First-principles data

| formula | symmetry | functional | remark | magnetic moment [μB/atom] |
|---|---|---|---|---|
| Ba2CdTe2Cl2 | P-4m2 | r2SCAN+rVV10 | - | 0.0 |
| Bi2RhS4Br | C2/m, monoclinic | r2SCAN+D3 | - | 0.0 |
| Li2LaGa2 | I4/mmm, tetragonal | DFT-r2SCAN | - | 0.0 |
| TlDy2SCl5 | C2/c, monoclinic | DFT-PBE | 4f moments left out | 0.0 |
| NaSrAs | P63/mmc, hexagonal | DFT-r2SCAN | - | 0.0 |
| K3BP2 | R-3m, rhombohedral | r2SCAN+rVV10 | - | 0.0 |
| CsLiCr2As2 | P4/nmm, tetragonal | r2SCAN+rVV10 | - | 0.0 |
| Cs2NaVTe4 | C2 | r2SCAN+rVV10 | - | 0.0 |
| CdI2-type TiTe2 | - | rev-vdW-DF2 | - | 0.0 |
| BaZr(BO3)2 | P-31c, trigonal | DFT-r2SCAN | - | 0.0 |
| Li2FeSiO4 | P-42c, tetragonal | r2SCAN+U | - | 0.0 |
| BaFeCoAs2 | I-4m2 | DFT-r2SCAN | - | 0.0 |